AuCu2Zn in F222 was studied in PBEsol, where its elastic Debye temperature equals 259.3 K.